First-principles data

According to r2SCAN+rVV10, an isolated slab with 6 metal-atom layers built from bulk ferroelectric Pca21 HfO₂ in the (001) orientation (polar axis c, with 1 × (OH⁻ added on the positive face and H⁺ added on the negative face) per 26 Å² cell) (remark: not checked against measurements) has an average bond distance in metal layer 1 counting from the positively polarised surface of 2.078 Å, an average bond distance in metal layer 2 counting from the positively polarised surface of 2.133 Å, an average bond distance in metal layer 3 counting from the positively polarised surface of 2.132 Å, an average bond distance in metal layer 4 counting from the positively polarised surface of 2.132 Å, an average bond distance in metal layer 5 counting from the positively polarised surface of 2.132 Å and an average bond distance in metal layer 6 counting from the positively polarised surface of 2.095 Å.